At the r²SCAN level, hexagonal Nb2CuNaS4 [P63mc, No. 186] shows a volume of 17.2 Å³ per atom.

At the r²SCAN level, CaFeCo2B2 [Cmmm] shows a volume of 11.1 Å³ per atom.